Calculated properties

compound  symmetry  functional  vt (polycrystal) [km s⁻¹]  ΘD (elastic) [K]
Li3Zr3PdPt2Ga3  Imm2  PBEsol  2.748  366.9
AgIn2Ga3S4Se4  P2  PBEsol  1.889  217.5
CuRhLaCa  Amm2  r2SCAN  1.973  229.6
Sn5SrTe6  C2/m  PBEsol  2.015  209.7
Pb3CdSe4  Pm-3m  PBEsol  1.868  206.8
SnSi5  Cmc21  PBEsol  3.495  404.2
Cs2Hg3Pb2S8  P-1  PBEsol  1.149  124.1
BiAu4Sr4Sb3  P-43m  MACE-MPA-0 (machine-learned potential)  1.144  124.4
Hg3Zn3Se2S4  Cm  PBEsol  1.841  216.1
Al5N2As3  I-4m2  PBEsol  3.806  493.4
Zn2Ca3Eu  P4mm  r2SCAN  2.205  231.9
ordered Ru2NiAl0.5Ga2.5  I4mm  PET-OMat-S (machine-learned potential)  2.890  405.1